r2SCAN gives monoclinic N5Sc6 (C2/m) an unscreened plasma energy of the conduction electrons of 3.03 eV, a minimum principal-axis bare plasma energy ħω_p,min of 2.91 eV, a lowest bulk plasmon energy of 13.28 eV, a solar absorptance at zero transmittance of 68 %, a visible light transmission (VLT) through a 10 nm film of 65 % and a width of the hyperbolic region of 0.00 eV.
r2SCAN gives tetragonal ordered MgHf0.5Zr0.5Rh2 (P4/mmm) an unscreened plasma energy of the conduction electrons of 3.25 eV, a minimum principal-axis bare plasma energy ħω_p,min of 3.17 eV, a lowest bulk plasmon energy of 13.97 eV, a plasmonic FOM (−Re ε/Im ε) at 633 nm of 0.47, a solar absorptance at zero transmittance of 41 % and a visible light transmission (VLT) through a 10 nm film of 40 %.
r2SCAN predicts that Y3Mg7Ir4 (C2/m) has an unscreened plasma energy of the conduction electrons of 3.28 eV, a minimum principal-axis bare plasma energy ħω_p,min of 2.80 eV, a lowest bulk plasmon energy of 13.66 eV, a plasmonic FOM (−Re ε/Im ε) at 633 nm of 0.22, a solar absorptance at zero transmittance of 38 % and a visible light transmission (VLT) through a 10 nm film of 23 %.
r2SCAN predicts that Pd15ZnBi4 (P4/mmm) has an unscreened plasma energy of the conduction electrons of 2.81 eV, a minimum principal-axis bare plasma energy ħω_p,min of 2.16 eV, a plasmonic FOM (−Re ε/Im ε) at 633 nm of 0.16, a solar absorptance at zero transmittance of 37 %, a visible light transmission (VLT) through a 10 nm film of 14 % and a width of the hyperbolic region of 0.00 eV.